First-principles data

## silver at a Σ7 (0001) twist boundary in hexagonal close-packed ruthenium, occupying Ru lattice sites, 2.26 solutes per nm²
r²SCAN + Landauer transport results
remark: this method missed its lab check on pure metals' clean boundaries; the solute changed the boundary's structure; may not be converged
solute-induced increase in specific grain boundary resistance: 0.050 fΩ m²
RA: 0.677 fΩ m²
mean electron reflectivity: 53.3 %
Landauer conductance per unit cross-sectional area: 0.7872 ×10¹⁵ S/m²

## aqueous oxidation of the Si-Ge bond of SiH2-Ge on an edge of a ten-atom cage cut from silicon and capped with H, as on a (100) face, with Si elsewhere (a cluster model of SiGe) by peracetic acid, 3 additional explicit water molecules, 1 M etchant, stepwise oxidation, alternative to the lowest pathway found
ωB97M-V/C-PCM//B3LYP-D4 results
remark: this method missed its lab check; ωB97M-V's barriers for Ge and SiGe are far above those from measured etch rates
Gibbs free energy barrier at 25 °C (largest rise from the reactants or any preceding minimum): 133.1 kJ/mol

## clean β-Ga₂O₃(010) surface, surface Ga atom (bonded to 3 O, and to N of the adsorbate; level with the adsorbate-free surface's top heavy atom) beside the adsorbed product of the step NH3 → NH2* + H* (NH3 dissociates at a bond to H), at a coverage of 0.73/nm²
r²SCAN+rVV10 results
remark: the surface is metastable, as it has a lower form; the product may have lower forms
min. Ga-O bond distance: 1.77 angstrom
maximum bond distance r_max(Ga–O): 1.88 angstrom
interatomic distance of the Ga-N bond (substrate to adsorbate): 2.01 angstrom

## fluorine-terminated silicon (111) with one fluorine atom on each outermost silicon atom, Cl atom (bonded to Si of the surface) of reacted ZrCl4 (split into Cl3FZr (with F from the slab, on F) and Cl (on Si)), at a coverage of 0.87/nm²
PBEsol ΔSCF on r²SCAN+rVV10 geometries results
remark: not checked against measurements; an idealized termination; other products may be lower
Cl 2p3/2 XPS chemical shift referenced to the Cl atom bonded to Zr in the free ZrCl₄ molecule: -0.69 eV

## ZnGaInO₄ (space group P2/m, no. 10), W–Zn complex (W_{In}–Zn_{Ga}), Ga and Zn ordered in rows, charge +1, spin 1/2, on the In site with 6 O at a mean 2.19 Å, about C1 symmetry, nucleus: Ga with 5 O at 1.86 to 2.12 Å, 3.64 Å from the atom with the most spin
HSE06 results
remark: the isotropic part lacks core polarization
Fermi contact term for ⁶⁹Ga: 32.0 MHz
b(⁶⁹Ga) (axial hf term, A∥ = a + 2b): 1.41 MHz

## solid La(C9H15O2)3(phen) (C9H15O2 has SMILES CC(C)C(=O)C=C([O-])C(C)C), molecular crystal, space group P21/c, 4 formula units per primitive cell, hypothetical packing copied from the Dy analogue
r²SCAN-D4//rev-vdW-DF2 results
remark: the same calculation in rev-vdW-DF2 missed its lab check on differences between like compounds
static-lattice sublimation energy: 179.3 kJ/mol
ΔH_subl at 298 K (est., static energy less 2RT): 174.3 kJ/mol
D4 term of the sublimation energy excluding zero-point and thermal effects: 129.9 kJ/mol

## Al(CH₃)₂* → Al(CH₃)* + CH₃* on Al-terminated NiAl(100)
optB88-vdW//rev-vdW-DF2 results
remark: the same calculation in rev-vdW-DF2 missed its lab check
Ea from the adsorbed reactant: 0.01 eV

## amorphous HfO₂ with 6.7 OH groups/nm², C atom (in C6H16HfN2; bonded to 3 H and N; one of 2 alike) of the adsorbed product of the step O-H* + O-Hf(NEtMe)3* → (O)2Hf(NEtMe)2* + HNEtMe (earlier: Hf(NEtMe)4 binds at O-H and loses NEtMe as HNEtMe), at a coverage of 0.84/nm²
r²SCAN ΔSCF on r²SCAN+rVV10 geometries results
remark: not checked against measurements; one small patch, and a learned potential made the glass; the product may have lower forms
core-level C 1s binding-energy shift relative to C bonded to 3 H and N in gaseous Hf(NEtMe)4, a mean over 4 such atoms: -0.93 eV
initial-state effect on the C 1s CLBE shift, referenced to C bonded to 3 H and N in Hf(NEtMe)4 vapor, mean over 4 such atoms: -0.25 eV
final-state (screening) contribution to the C 1s core-level shift relative to C bonded to 3 H and N in gaseous Hf(NEtMe)4, a mean over 4 such atoms: -0.68 eV

## (0001)-oriented α-Al₂O₃ with a hydroxylated surface, 15.3 bridge-bonded OH per nm², reaction O-H* + Mn(EtCp)2 → O-Mn(EtCp)* + EtCpH (first ligand exchange), 1.37 nm² simulation cell
ωB97M-V//r²SCAN+rVV10 results
remark: r2SCAN+rVV10 missed its lab check on barriers; crowded by its periodic images
energy barrier measured from the adsorbed state: 1.18 eV
reverse barrier from the adsorbed products: 1.32 eV
energetic span δE, max(Ej − Ei) with state j after state i, desorption included: 1.18 eV

## borosilicate glass with four B to 15 Si (modelled as Si30B8O72), reaction B-O + HCl → B-Cl + H-O of one molecule with one B-O bond, at one 1.36 Å bond picked as typical, with the attacked B bonded to 3 O, and the leaving O to 1 B and 1 Si at an angle of 143° to the bond
r²SCAN+rVV10 results
remark: not checked against measurements; the glass is a bond-switching model
pre-reaction complex (PRC) formation energy from the free gas molecule and the empty glass host: -0.13 eV

## clean Co(0001), reaction WF5* → WF4* + F* (further dissociation; following WF6 → WF5* + F*; the grafted W is bonded to five Co of the surface), 0.84 nm² simulation cell
RPBE//r²SCAN+rVV10 results
remark: not checked against measurements
reaction energy (ΔE_rxn): -0.44 eV
ΔE to the best-site product found: -0.49 eV

## sublimation 1/2 Ba2(C9H19N4)4(s) → BaC18H38N8(g) (C9H19N4 has SMILES CC(=CC(C)=NN(C)C)[N-]N(C)C), molecular crystal, space group P-1, Z = 1 in the primitive cell
rev-vdW-DF2 results
remark: this method missed its lab check on differences between like compounds; this functional's sublimation energies depend on the pseudopotentials
static-lattice sublimation energy: 192.6 kJ/mol
ΔH_sub(298 K): 186.0 kJ/mol

## single H impurity on a lattice site in the uppermost plane of the stepped (321) surface of Mo, H off-centre in the vacancy, vacancy formation energy included
rev-vdW-DF2 results
remark: this method missed its lab check on pure metals
substitution energy of H for Mo, H from gaseous ½ H₂, Mo returned to solid Mo: -0.30 eV
solute segregation energy (zero at the corresponding site 4.0 Å deep, negative where this site is more stable): -2.81 eV

## the aqueous cleavage of the Si-O bond of SiF3-OSiH3 (a cluster model of SiO2) by H3PO4, 2 further explicit waters, etchant at 1 mol/L, associative path
LC-ωPBE-D3(BJ)/SMD//B3LYP-D4 results
remark: this method missed its lab check
G_rel of the 4th intermediate (adduct, 25 °C, separated reactants as reference): 32.2 kJ/mol
relative Gibbs energy of transition state 5 (Si–O scission, 25 °C, separated reactants = 0): 48.5 kJ/mol
ΔG(separated reactants → product complex) at 25 °C: 29.9 kJ/mol

## reaction ZrCp2Cl2* + AlH2* → ZrCp2Cl* + AlH2Cl* on Al-terminated D023-ZrAl3(110)
optB88-vdW//rev-vdW-DF2 results
remark: the same calculation in rev-vdW-DF2 missed its lab check; the path may rise further; only an estimate, as no saddle converged
E_act vs. separately adsorbed reactants: 0.18 eV

## reaction Ni(Me-amd)2* → Ni(CH3NC(CH3)NCH2)(Me-amd)* + H* on Ni/Si-terminated NiSi(010) (axes b < a < c), Me-amd: N,N'-dimethylacetamidinate
r²SCAN+rVV10//rev-vdW-DF2 results
remark: the same calculation in rev-vdW-DF2 missed its lab check; the surface itself rearranges; the barrier may be too low, as DFT didn't follow the whole path
Ea from the adsorbed reactant: 1.19 eV
apparent activation energy relative to the gas-phase reactant: -4.33 eV

## bare WC(0001), ending in W, ordered monolayer of the amine C10H6F17N (R-NH2 → RNH2*, R = 1H,1H,2H,2H-perfluorodecyl), 2.28 molecules per nm², 1 per cell
rev-vdW-DF2 results
n(gauche) for the tail bonds: 0 per cell
avg. no. of bonds to substrate: 1 per molecule
length of the bond between the molecule's nitrogen atom and the surface tungsten atom: 2.33 angstrom

## GaF3(01-12) at its sixfold site, reaction GaBr2* + F* → Ga vacancy + GaFBr2(g) at a top Ga atom (originally bonded to 6 F), 2.01 nm² cell
RPBE//r²SCAN+rVV10 results
remark: not checked against measurements; a state may be metastable
energy cost of releasing the etch product from the surface into the gas phase: 0.84 eV

## Rh atom inserted into amorphous MgSiO₃, lowest-energy site per supercell, averaged over supercells
r2SCAN results
remark: not checked against measurements; a learned potential made the glass
trap level Et − Ev (+3/+2): 0.86 eV
trap level Et − Ev (+2/+1): 1.06 eV
trap level Et − Ev (+1/0): 2.76 eV
trap level Et − Ev (0/-1): 2.83 eV

## the gas-phase ion-pair formation e⁻ + GeCl2(OiPr) → GeCl2⁻ + OiPr⁺ (rearranged) + e⁻
CCSD(T)//ωB97X-D3(BJ) results
remark: not checked against measurements
Eth (thermochemical, 0 K): 6.10 eV

## β-Si3N4(0001) with 6.0 NH2 and 6.0 NH per nm², reaction Ga-N-H* + TaCl5 → Ga-N-TaCl4* + HCl (next cycle's ligand exchange; following N-H* + GaMe3 → N-GaMe2* + CH4 and then N-GaMe2* + NH3 → N-GaMe(NH2)* + CH4 and then N-GaMe(NH2)* + NH3 → N-Ga(NH2)2* + CH4; the grafted Ga is bonded to one N and one NH2 of the surface), 1.50 nm² cell
r²SCAN+rVV10 results
outward dipole moment change Δμ per cell after the reaction step, relative to the surface before it, excluding any gas-phase product: -1.44 e Å

## freestanding Hf₀.₅Zr₀.₅O₂ membrane with (-111) faces and 6 cation layers, derived from the monoclinic P21/c polymorph, Hf and Zr in alternate planes, with 2 H2O taken up on each face, doped with 2 Y for Hf and 1 O vacancy per 44 Å² cell, dopants in the second cation layer at the face with the higher vacuum level before doping
one-shot HSE06 on r²SCAN+rVV10 orbitals and geometries results
remark: not checked against measurements
E_sol (from bixbyite Y₂O₃, releasing m-HfO₂): 0.542 eV per Y

## reaction Ir(CH2CHCHCH2)(Cp)* → Ir(cyclo[CCHCHCHCH])(CH2CHCHCH2)* + H* on Ir(100)
RPBE//rev-vdW-DF2 results
remark: the reactant is unbound in this method, so this means little
Ea from the adsorbed reactant: 0.42 eV

## Si0.5Ge0.5(100)-(2×1), with one H on each dimer atom, then modified (added HF: 4.9 per nm²), recoil ejection of GeH2SiF3 from the surface, kick along the outward normal to the group GeH2SiF3 as a whole, which has 1 Ge-Si bond to the surface and whose Ge lies 1.66 Å below the highest atom, 1.22 nm² cell at 0 K, one trajectory after a recoil of 4.507 eV
r²SCAN molecular dynamics results
remark: may be off, as the trajectory didn't conserve energy well
pull-back force on GeH₂SiF₃ at 625.3 fs: -0.44 eV/Å
pull-back force on GeH₂SiF₃ at 712.3 fs: -0.03 eV/Å
pull-back force on GeH₂SiF₃ at 790.3 fs: 0.02 eV/Å